{"formula": "alpha-phase Al2O3 with a clean exposed (0001) plane", "case": "ordered monolayer of the thiol C6H5F9S (R-SH → RS* + H*, R = 1H,1H,2H,2H-perfluorohexyl, H* on a surface anion)", "xc": "r²SCAN+rVV10 on rev-vdW-DF2 geometries", "remark": "this kind of calculation missed its lab check", "packing density with the lowest energy per molecule (out of 2.04, 2.56 and 3.41) [molecules/nm²]": 2.04}
{"formula": "bare Cu2O(111)", "case": "ordered monolayer of the carboxylic acid C13H26O2 (R-COOH → RCOO* + H*, R = dodecyl, H* on a surface anion)", "xc": "rev-vdW-DF2", "remark": "this kind of calculation missed its lab check; a non-stoichiometric surface may be more stable; at one density or more, not every molecule is bonded to the surface; at one density or more, protons moved, so the layer isn't quite the equation's product; at one density or more, includes a rearrangement of the surface", "packing density with the lowest energy per molecule (out of 3.23 and 4.84) [molecules/nm²]": 3.23}